Computed values

When cubic NbN(100) grown on cubic VN(100) is calculated with r2SCAN+rVV10, the work of separation (WoS) is 1.85 J/m2, the minimum atom–atom distance between film and substrate is 2.11 Å and the Φ(NbN) − Φ(VN) is -0.80 eV.
When a film of Zr on CdS(000-1) is calculated with DFT (r2SCAN), the energy per unit interface area is -2.00 J/m2.
We ran r2SCAN+rVV10 on the Mo(110)–ZrO2(001) (baddeleyite type) interface (remark: this method failed a lab check: a work of adhesion's change between two substrates) and found that its interfacial cleavage energy is 2.24 J/m2, its work of adhesion W_ad (at most 2γ_metal) is 2.24 J/m2 and its equilibrium contact angle is 110 deg.
When P63mc InN(11-20) on I-42d ZnSnP2(101) is calculated with r2SCAN+rVV10 with HSE06 band edges, the VBO (InN relative to ZnSnP2) is -1.22 eV and the CBO (InN relative to ZnSnP2) is -2.25 eV.
We ran DFT (r2SCAN) on largely disordered Al3Lu on an amorphous ZrO2 substrate, with 4.5 interfacial O atoms per nm² (remark: a learned potential made the glass) and found that its work function of the separated electrode is 3.856 eV.
We ran r2SCAN+rVV10 with HSE06 band edges on a cubic Ni3Si(111) contact on hexagonal MoSe2(0001) (remark: this method failed a lab check: a barrier's change between two metals on one substrate) and found that its Schottky barrier to the conduction band is 0.52 eV and its Schottky barrier to the valence band is 0.88 eV.
We ran r2SCAN+rVV10 on orthorhombic Ca2SiO4(010) grown on HfO2(210) [Pca2_1] and found that its work of separation (WoS) is 2.46 J/m2, its minimum atom–atom distance between film and substrate is 2.02 Å and its dipole potential step across the interface is -1.18 eV.
When substitutional C on Ge or Si sites at the Si/Si0.75Ge0.25(001) heterointerface (impurity sheet density 1.66×10¹⁴ cm⁻²) is calculated with hybrid DFT (HSE06) (remark: the alloy is an ordered stand-in), the energy for Ge-site substitution in the Si0.75Ge0.25 interior with respect to the main interfacial site is 0.08 eV, the E(Si site, 1st atomic layer of Si) − E(main interface site) is 0.04 eV, the energy at the substitutional site in the second Si atomic layer relative to the main interface site is 0.00 eV and the energy on the substitutional site in the interior of Si relative to the main interface site is 0.04 eV.
When the KNb0.25Ta0.75O3/Pb0.5Sr0.5SnO3 interface, strained to Pb0.5Sr0.5SnO3 (001) is calculated with a dielectric-dependent hybrid with spin–orbit coupling (remark: this method failed a lab check: barrier for electrons), the CBO (Pb0.5Sr0.5SnO3 relative to KNb0.25Ta0.75O3) is 0.347 eV.
When the monoclinic LaTaO4(001)/orthorhombic NaMgF3(001) heterojunction is calculated with r2SCAN+rVV10 with HSE06 band edges, the VBO (LaTaO4 relative to NaMgF3) is 3.22 eV and the CBO (LaTaO4 relative to NaMgF3) is -1.39 eV.
When monolayer PtS2 on TiTe2 is calculated with r2SCAN+rVV10 with HSE06 band edges (remark: this method failed a lab check: a barrier's change between two contacts, against spectra), the Schottky barrier to the conduction band is 0.777 eV and the Schottky barrier to the valence band is 1.874 eV.
We ran dielectric-dependent PBE0 on an amorphous Sn0.3Si0.7O2/GaN gate stack (remark: a learned potential made the glass) and found that its calculated insulator band gap is 6.847 eV.
When the In0.5Al0.0625Ga0.4375As/In0.4375Al0.5625As0.9375Sb0.0625 interface, strained to InP (001) is calculated with HSE06 with spin–orbit coupling, the CBO (In0.4375Al0.5625As0.9375Sb0.0625 relative to In0.5Al0.0625Ga0.4375As) is 0.498 eV, the VBO (In0.5Al0.0625Ga0.4375As relative to In0.4375Al0.5625As0.9375Sb0.0625) is 0.133 eV, the calculated E_g(In0.5Al0.0625Ga0.4375As) is 0.742 eV and the calculated E_g(In0.4375Al0.5625As0.9375Sb0.0625) is 1.373 eV.
We ran r2SCAN+rVV10 on hexagonal CdS(10-10) grown on monoclinic Y2GeO5(10-1) and found that its work of separation (WoS) is 0.72 J/m2, its minimum atom–atom distance between film and substrate is 2.20 Å and its dipole potential step across the interface is 0.23 eV.
When an amorphous BN0.27O1.09/monolayer MoS2 gate stack is calculated with DFT (r2SCAN) (remark: a learned potential made the glass; this method failed its lab check), the gate insulator density ρ_ins is 1.680 g/cm^3 and the electronic contribution to the insulator's dielectric constant is 2.234.
We ran r2SCAN+rVV10 on Pn-3m SiC2N4(111), distorted by relaxation, on P4/mmm TiAl(101) (remark: this method missed its lab check) and found that its film electronic permittivity (out-of-plane) is 2.44.